DFT results

We ran r2SCAN+rVV10 on strontium-substituted ZrO2 in the ferroelectric o-phase (Pca21) with a cation doping level of 6.25%, a compensating vacancy concentration of 3.12% of O sites and sequential dopant filling of adjacent (001) cation layers (polarization flipped uniformly in a stress-free Zr30Sr2O62 cell, Pbcm route with oxygen moving to the other side of the cation planes) (remark: this method missed its lab check; real films switch at far lower fields) and found that its intrinsic coercive field from the maximum slope of the switching path, forward is 15.4 MV/cm and its intrinsic coercive field for backward switching, from the steepest slope of the energy path is 15.5 MV/cm.
When antimony-doped Hf0.5Zr0.5O2 in the polar Pca2_1 phase, Sb on 6.25% of cation sites with compensating V_O on 1.56% of O sites (zero stress, single Hf15Zr15Sb2O63 SQS, homogeneous polarization switching via Pbcm, O ions crossing the cation planes) is calculated with DFT-r2SCAN (remark: the same calculation in r2SCAN+rVV10 missed its lab check; real films switch at far lower fields), the intrinsic coercive field from the maximum slope of the switching path, forward is 15.6 MV/cm and the intrinsic coercive field for backward switching, from the steepest slope of the energy path is 16.4 MV/cm.